Computed values

AmB4O7 (space group Pmn2_1, no. 31)
functional: r2SCAN
electron DOS effective mass: 0.62 mₑ
effective density of states at the conduction band edge at 300 K: 1.2e+19 cm⁻³
energy of the next same-spin conduction band above the lowest conduction band: 0.41 eV
separation between the spin-up and spin-down conduction band minima: 0.91 eV
m_dh*: 19 mₑ
effective density of states in the valence band at 300 K: 2.1e+21 cm⁻³

aluminum hafnium oxide (Al2HfO5) (space group Cmcm, no. 63)
functional: r2SCAN
electron DOS effective mass: 1.4 mₑ
effective density of states at the conduction band edge at 300 K: 4.1e+19 cm⁻³
splitting between the lowest and second-lowest conduction bands: 0.25 eV
effective mass of holes: 1.3 mₑ
m_dh*: 1.6 mₑ
effective density of states in the valence band at 300 K: 4.9e+19 cm⁻³

ordered Zr0.75Ti0.25Se2 (space group R-3m, no. 166)
functional: r2SCAN+rVV10
electron DOS effective mass: 0.71 mₑ
effective density of states at the conduction band edge at 300 K: 1.5e+19 cm⁻³
splitting between the lowest and second-lowest conduction bands: 0.05 eV
effective mass of holes: 0.30 mₑ
m_dh*: 0.78 mₑ
effective density of states in the valence band at 300 K: 1.7e+19 cm⁻³

C12H9Cl2N5OZn2 (space group C2/c)
functional: r2SCAN+rVV10
electron DOS effective mass: 8.7 mₑ
effective density of states at the conduction band edge at 300 K: 6.4e+20 cm⁻³
splitting between the lowest and second-lowest conduction bands: 0.00 eV
effective mass of holes: 5.8 mₑ
m_dh*: 8.7 mₑ
effective density of states in the valence band at 300 K: 6.5e+20 cm⁻³

lithium magnesium silicide (Li14MgSi4) (space group I-42d, no. 122)
functional: r2SCAN
electron DOS effective mass: 0.92 mₑ
effective density of states at the conduction band edge at 300 K: 2.2e+19 cm⁻³
splitting between the lowest and second-lowest conduction bands: 0.00 eV
effective mass of holes: 1.0 mₑ
m_dh*: 1.6 mₑ
effective density of states in the valence band at 300 K: 5.2e+19 cm⁻³

MgLi4SeO6 (space group C2, no. 5)
functional: r2SCAN
electron DOS effective mass: 0.78 mₑ
effective density of states at the conduction band edge at 300 K: 1.7e+19 cm⁻³
splitting between the lowest and second-lowest conduction bands: 4.21 eV
effective mass of holes: 2.3 mₑ
m_dh*: 3.1 mₑ
effective density of states in the valence band at 300 K: 1.4e+20 cm⁻³

magnesium sesquicarbide (space group C2/m, no. 12)
functional: r2SCAN
electron DOS effective mass: 0.53 mₑ
effective density of states at the conduction band edge at 300 K: 9.7e+18 cm⁻³
splitting between the lowest and second-lowest conduction bands: 0.49 eV
effective mass of holes: 1.2 mₑ
m_dh*: 2.2 mₑ
effective density of states in the valence band at 300 K: 8.4e+19 cm⁻³

thallium fluoride (space group P4/nmm, no. 129)
functional: r2SCAN+rVV10
electron DOS effective mass: 1.0 mₑ
effective density of states at the conduction band edge at 300 K: 2.6e+19 cm⁻³
splitting between the lowest and second-lowest conduction bands: 0.43 eV
effective mass of holes: 2.1 mₑ
m_dh*: 6.8 mₑ
effective density of states in the valence band at 300 K: 4.5e+20 cm⁻³

monoclinic Ga2S3 (space group Cc)
functional: r2SCAN
electron DOS effective mass: 0.30 mₑ
effective density of states at the conduction band edge at 300 K: 4e+18 cm⁻³
splitting between the lowest and second-lowest conduction bands: 0.44 eV
effective mass of holes: 1.5 mₑ
m_dh*: 3.1 mₑ
effective density of states in the valence band at 300 K: 1.4e+20 cm⁻³

K5AgP2 (space group P63/mmc)
functional: r2SCAN+rVV10
electron DOS effective mass: 0.29 mₑ
effective density of states at the conduction band edge at 300 K: 3.9e+18 cm⁻³
splitting between the lowest and second-lowest conduction bands: 0.76 eV
effective mass of holes: 3.5 mₑ
m_dh*: 10 mₑ
effective density of states in the valence band at 300 K: 7.9e+20 cm⁻³

AgLa2SbS5 (space group Cmc2_1, no. 36)
functional: r2SCAN
electron DOS effective mass: 0.79 mₑ
effective density of states at the conduction band edge at 300 K: 1.8e+19 cm⁻³
splitting between the lowest and second-lowest conduction bands: 0.60 eV
effective mass of holes: 0.81 mₑ
m_dh*: 1.3 mₑ
effective density of states in the valence band at 300 K: 3.7e+19 cm⁻³

MgMn2P2O8F2 (space group P1, no. 1)
functional: r2SCAN+U
electron DOS effective mass: 7.3 mₑ
effective density of states at the conduction band edge at 300 K: 5e+20 cm⁻³
energy of the next same-spin conduction band above the lowest conduction band: 0.08 eV
separation between the spin-up and spin-down conduction band minima: 2.04 eV
effective mass of holes: 3.6 mₑ
m_dh*: 2.9 mₑ